Calculated properties

Q: What does r2SCAN give for RhPd5 (space group Cmmm)?
A: The absorptive part of the interband relative permittivity at 0.5 eV is 107, the absorptive part of the interband relative permittivity at 0.75 eV is 77, the absorptive part of the interband relative permittivity at 1 eV is 49, the absorptive part of the interband relative permittivity at 1.25 eV is 37, the absorptive part of the interband relative permittivity at 1.5 eV is 30 and the absorptive part of the interband relative permittivity at 2 eV is 21.

Q: What does r2SCAN give for CaRhSn (space group Pnma)?
A: The absorptive part of the interband relative permittivity at 0.5 eV is 68, the absorptive part of the interband relative permittivity at 0.75 eV is 42, the absorptive part of the interband relative permittivity at 1 eV is 27, the absorptive part of the interband relative permittivity at 1.25 eV is 23, the absorptive part of the interband relative permittivity at 1.5 eV is 17 and the absorptive part of the interband relative permittivity at 2 eV is 11.

Q: What does r2SCAN+rVV10 give for Y4P3 (space group R-3m)?
A: The absorptive part of the interband relative permittivity at 0.5 eV is 18, the absorptive part of the interband relative permittivity at 0.75 eV is 25, the absorptive part of the interband relative permittivity at 1 eV is 24, the absorptive part of the interband relative permittivity at 1.25 eV is 15, the absorptive part of the interband relative permittivity at 1.5 eV is 11 and the absorptive part of the interband relative permittivity at 2 eV is 5.6.

Task: estimate the r2SCAN result for Y8CuSe7 (space group Fm-3m).
Answer: absorptive part of the interband relative permittivity at 3 eV 3.2 and absorptive part of the interband relative permittivity at 5 eV 6.9

Q: What does r2SCAN give for LaCu2Sn2 (space group I4/mmm)?
A: The absorptive part of the interband relative permittivity at 3 eV is 14 and the absorptive part of the interband relative permittivity at 5 eV is 9.3.

Q: What does r2SCAN give for Sc2ZrRu5B2 (space group P4/mbm)?
A: The absorptive part of the interband relative permittivity at 3 eV is 22 and the absorptive part of the interband relative permittivity at 5 eV is 14.

Q: What does r2SCAN give for SrMgIn2 (space group Pnma)?
A: The absorptive part of the interband relative permittivity at 0.5 eV is 47, the absorptive part of the interband relative permittivity at 0.75 eV is 30, the absorptive part of the interband relative permittivity at 1 eV is 29, the absorptive part of the interband relative permittivity at 1.25 eV is 38, the absorptive part of the interband relative permittivity at 1.5 eV is 44 and the absorptive part of the interband relative permittivity at 2 eV is 34.

Q: What does r2SCAN give for La3RuIn (space group P6_3/mmc)?
A: The absorptive part of the interband relative permittivity at 3 eV is 15 and the absorptive part of the interband relative permittivity at 5 eV is 7.6.